Formula	Space group	System	Theory	E_form [eV atom⁻¹]
ZnCdCa2Se2S2	Pmm2	1 + 1 superlattice	PBEsol	-1.17